Simulation summary

[PBE0-D3(BJ)//ωB97X-D3(BJ)] loss of F⁻ from OsF6 on gas-phase electron attachment to leave neutral OsF5 (remark: not checked against measurements): thermochemical threshold at 0 K = 0.17 eV
[CCSD(T)//ωB97X-D3(BJ)] ClOF⁻ formation by electron attachment to gas-phase ClO2F with loss of a neutral oxygen atom (remark: not checked against measurements): thermochemical threshold at 0 K = 0.03 eV
[HSE06 hybrid DFT] cubic MgO (magnesium oxide) (#225), gallium substituting for magnesium (Ga_{Mg}), in its lowest form at each charge (remark: not checked against measurements): isotropic elastic dipole in charge state +1 with the Fermi level at the VBM (positive for lattice expansion) = -0.6 eV
[PBE0-D3(BJ)//ωB97X-D3(BJ)] gas-phase dissociative electron attachment e⁻ + Ga(MeCp)Me → GaMe + MeCp⁻ (remark: not checked against measurements): thermochemical threshold at 0 K = -0.32 eV
[HSE06-D3(BJ)//r2SCAN+rVV10] H-terminated Si(001)-(2×1) except at the reaction site, reaction AsH2C(CH3)3(g) → AsHC(CH3)3* + H* (dissociative adsorption; AsHC(CH3)3 goes to the Si atom and H to the Ge atom) at the two atoms of one dimer (bare Si and bare Ge), 2.36 nm² cell (remark: not checked against measurements): ΔE_ads before reaction (negative if bound) = -1.60 eV, overall reaction energy, from the separated reactants to the product = -2.50 eV
[LDA on r2SCAN+rVV10 geometries] (100) 180° DW in the tetragonal phase of BaTiO3, at -1% biaxial strain across the polar axis (remark: not checked against measurements; may not be converged with the cell's length): Peierls barrier of the domain wall per unit area = 70.3 mJ/m²
[rev-vdW-DF2] Mo(PF3)2 adsorbed on Si-terminated hexagonal MoSi2(10-11) (remark: this method missed its lab check): formation energy relative to Mo(s), HF(g), PH3(g) and H2(g) = -4.53 eV
[HSE06 hybrid DFT] vacant Ge site near the interface between a pseudomorphic Si0.75Ge0.25 layer and its Si(001) substrate, 4.9 Å into the Si0.75Ge0.25 from interface 1, at a site bonded to 1 Ge + 3 Si (remark: one site in one model): spin-only total magnetic moment of the supercell, charge state +1 = 1 μ_B, smallest Si-Ge spacing across the vacancy for defect charge +1 = 3.05 Å, largest atomic Hirshfeld spin population, on Si, charge state +1 = 0.41 μ_B